## tetragonal Sc₃Co₂Ga [#123], ε_[001] = -1.2%, uniaxial
r²SCAN results
lowest optical phonon frequency at Γ (imaginary shown as negative): 110.5 1/cm

## rhombohedral BaIrNiCu [#160], ε_biax = +0.8% in the (0001) plane
r²SCAN results
lowest optical phonon frequency at Γ (imaginary shown as negative): 46.08 1/cm

## tetragonal ordered Sr₀.₈Ba₀.₂Te [#139]
GGA-PBEsol results
lowest optical phonon frequency at Γ (imaginary shown as negative): 28.01 1/cm
direction-averaged optical dielectric constant: 6.232
orientation-averaged phonon thermal conductivity at 300 K: 6.053 W/m-K
lattice thermal conductivity perpendicular to the c axis at 300 K: 7.046 W/m-K
average lattice thermal conductivity of the isotopically pure crystal at 300 K: 6.191 W/m-K
zero-frequency electronic refractive index (directional average): 2.496

## hexagonal copper(II) sulfide (CuS) [#186]
r²SCAN results
lowest optical phonon frequency at Γ (imaginary shown as negative): 25.40 1/cm

## monoclinic RbClF₂ [#12]
GGA-PBEsol results
lowest optical phonon frequency at Γ (imaginary shown as negative): 70.84 1/cm
direction-averaged optical dielectric constant: 2.116
zero-frequency electronic refractive index (directional average): 1.455

## tetragonal CdSc₂InN [#123]
HSE results
lowest optical phonon frequency at Γ (imaginary shown as negative): 73.02 1/cm

## monoclinic HgGa₂S₂Se₂ [#5]
r²SCAN results
lowest optical phonon frequency at Γ (imaginary shown as negative): 47.23 1/cm
direction-averaged optical dielectric constant: 6.781
zero-frequency electronic refractive index (directional average): 2.604

## In5AlN3P3 [P3m1], +1.8% shear strain between [0001] and [1-100]
PET-OMat-S (machine-learned potential) results
lowest optical phonon frequency at Γ (imaginary shown as negative): 34.16 1/cm